Computed values

| Crystal | Symmetry | Case | Functional | Remark | Workfunction [eV] |
|---|---|---|---|---|---|
| Mo<sub>2</sub>W<sub>3</sub>(0001) | R-3m, rhombohedral | d<sub>slab</sub> = 13.6 Å | DFT (r2SCAN) | - | 4.23 |
| TiV5 | Cmmm | (100) surface, 10.8 Å film | HSE03 | - | 4.85 |
| PdNb<sub>2</sub>Si<sub>2</sub>(100) | P4/mbm, tetragonal | d<sub>slab</sub> = 12.8 Å | vdW-DF2 | - | 4.11 |
| zirconium(IV) telluride(100) | C2/m, monoclinic | d<sub>slab</sub> = 9.5 Å | DFT (r2SCAN) | - | 4.74 |
| BiY<sub>4</sub>Mg<sub>3</sub>(11-20) | R-3m, rhombohedral | d<sub>slab</sub> = 10.6 Å | DFT (r2SCAN) | - | 3.65 |
| Fe3Ir | Pmmn | (100) surface, 8.0 Å film | hybrid DFT (HSE06) | doubtful: the result may owe much to the strain of another method's geometry | 4.83 |
| Al<sub>2</sub>GaCuIr<sub>2</sub>Ti<sub>3</sub>(010) | Amm2, orthorhombic | d<sub>slab</sub> = 18.6 Å | DFT-PBEsol | - | 4.45 |
| NbPd7 | I4/mmm | (100) surface, 7.8 Å film | DFT-PBEsol | - | 4.94 |
| Pd<sub>2</sub>PtZr(001) | Cmcm, orthorhombic | d<sub>slab</sub> = 9.2 Å | SOGGA | - | 4.93 |
| InAg<sub>3</sub>Mg<sub>2</sub>(10-10) | P-3m1, trigonal | d<sub>slab</sub> = 16.2 Å | DFT (r2SCAN) | - | 3.70 |
| WV(001) | Imma, orthorhombic | d<sub>slab</sub> = 8.7 Å | DFT-PBEsol | - | 4.89 |
| Al<sub>3</sub>ZnLa<sub>3</sub>Si<sub>2</sub>(10-10) | P-62m, hexagonal | d<sub>slab</sub> = 18.7 Å | DFT-PBEsol | - | 2.53 |
| TiCuSb | I4/mmm | (001) surface, 13.4 Å film | hybrid DFT (HSE06) | - | 3.67 |
| Al<sub>4</sub>Cu<sub>5</sub>Ni(010) | Cm, monoclinic | d<sub>slab</sub> = 8.1 Å | hybrid DFT (HSE06) | - | 4.61 |
| GaNi<sub>5</sub>Se<sub>2</sub> | I4/mmm, tetragonal | sheet, N = 2 layers | MS0 | - | 4.78 |
| Ga<sub>2</sub>In<sub>2</sub>S<sub>3</sub>Se | - | germanium substituting for gallium (next to 1 In and 3 S) in a sheet, with 12.5% germanium | DFT (r2SCAN) | doubtful | 4.75 |
| CuBaSe<sub>2</sub>(001) | P4/nmm, tetragonal | d<sub>slab</sub> = 9.4 Å | DFT (r2SCAN) | - | 4.87 |
| Pb<sub>2</sub>Lu(001) | I4/mmm, tetragonal | d<sub>slab</sub> = 11.0 Å | hybrid DFT (HSE06) | - | 4.35 |
| PtSbAs(001) | P2<sub>1</sub>/c, monoclinic | d<sub>slab</sub> = 9.4 Å | BEEF-vdW | - | 5.00 |
| RuTaLiSi(110) | F-43m, cubic | d<sub>slab</sub> = 10.6 Å | r²SCAN+SOC | - | 3.59 |
| ZnCrZr<sub>2</sub>(110) | P4/mmm, tetragonal | d<sub>slab</sub> = 4.6 Å | r²SCAN+rVV10 | - | 4.28 |
| ZnPtHf(100) | Cmcm, orthorhombic | d<sub>slab</sub> = 6.5 Å | SG4 | - | 4.41 |
| Ca<sub>2</sub>Sr<sub>3</sub>Ba<sub>4</sub>(010) | C2/m, monoclinic | d<sub>slab</sub> = 10.0 Å | DFT-PBEsol | - | 2.56 |
| Cu<sub>8</sub>Au<sub>2</sub>Si | - | (100) film, ≈13-Å-thick layer with the outermost Au substituted by Li, indices in the ordered crystal's lattice basis | DFT-PBEsol | - | 3.07 |